Within HSE06, NaAgMn2Cl6 in R3 is found to have a calculated Eg^dir of 4.87 eV. WMo3Te2Se6 in P3m1, trigonal was studied in HSE06, where its calculated Eg^dir equals 1.04 eV, its calculated Eg (with SOC) equals 0.86 eV and its calculated SOC-corrected minimum direct gap equals 0.86 eV. Sr3O2(PO4) in Cmc21 was studied in HSE06, where its calculated Eg^dir equals 2.52 eV. thortveitite-type Mn2P2O7 in C2/m was studied in HSE06, where its calculated Eg^dir equals 5.41 eV. Within r2SCAN+rVV10, Cs2UO2Cl4 in C2/m is found to have a calculated Eg^dir of 2.58 eV and a calculated Eg (with SOC) of 2.31 eV. Fr4AuBr3 in Cmmm was studied in HSE06, where its calculated Eg^dir equals 3.85 eV, its calculated Eg (with SOC) equals 3.57 eV and its calculated SOC-corrected minimum direct gap equals 3.77 eV. Mg3Hf2ZrN6 in C2/m, monoclinic was studied in HSE06, where its calculated Eg^dir equals 2.73 eV, its calculated Eg (with SOC) equals 2.09 eV and its calculated SOC-corrected minimum direct gap equals 2.74 eV. NaTaSiO5 in C2/c, monoclinic was studied in r2SCAN, where its calculated Eg^dir equals 4.42 eV and its calculated Eg (with SOC) equals 4.33 eV. Within HSE06, BaEr2NiO5 in Immm (remark: 4f levels left out) is found to have a calculated Eg^dir of 4.12 eV. Within r2SCAN+rVV10, ZnAl2Te2Se2 in P1, triclinic is found to have a calculated Eg^dir of 2.38 eV and a calculated Eg (with SOC) of 2.24 eV. SrIr2O6 in P-31m, trigonal was studied in HSE06, where its calculated Eg^dir equals 1.37 eV. Within HSE06, NaFe4Mo5O20 in P-1 is found to have a calculated Eg^dir of 1.11 eV. Within HSE06, C6H12CaMnO12 in C2/c, monoclinic is found to have a calculated Eg^dir of 4.54 eV. GdSeBr in Pmmn, orthorhombic was studied in HSE06, where its calculated Eg^dir equals 3.27 eV. Within r2SCAN+rVV10, Pb5Ga2Cl12 in C2/m, monoclinic is found to have a calculated Eg^dir of 1.86 eV and a calculated Eg (with SOC) of 1.37 eV. Within GW (G0W0@r2SCAN), Ba2ZnTeO6 in R-3m, rhombohedral is found to have a calculated Eg^dir of 4.50 eV, a spectral weight of the quasiparticle peak at the VBM of 0.77, a renormalisation factor Z at the conduction-band minimum of 0.83 and a calculated SOC-corrected minimum direct gap of 4.50 eV. Within HSE06, Ba2TiSi2O8 in P4bm, tetragonal is found to have a calculated Eg^dir of 5.92 eV and a calculated Eg (with SOC) of 5.85 eV. Within r2SCAN+rVV10, Rb3Tl3PuBr8 in R-3m, rhombohedral is found to have a calculated Eg^dir of 0.17 eV and a calculated Eg (with SOC) of 0.00 eV. Within HSE06, C8H14AgNO5S in P-1, triclinic is found to have a calculated Eg^dir of 4.33 eV and a calculated Eg (with SOC) of 4.30 eV. CsHg2InI4 in P1 was studied in r2SCAN+rVV10, where its calculated Eg^dir equals 2.63 eV and its calculated Eg (with SOC) equals 2.51 eV. Within HSE06, C5H6AgNO3 in P21, monoclinic is found to have a calculated Eg^dir of 4.92 eV and a calculated Eg (with SOC) of 4.84 eV. Within HSE06, Ba5Ru3O12 in Pnma is found to have a calculated Eg^dir of 1.83 eV. RbInICl in R3m, rhombohedral was studied in HSE06, where its calculated Eg^dir equals 3.39 eV, its calculated Eg (with SOC) equals 3.20 eV and its calculated SOC-corrected minimum direct gap equals 3.30 eV. Na3Y3NpSe8 in R-3m was studied in HSE06, where its calculated Eg^dir equals 2.48 eV.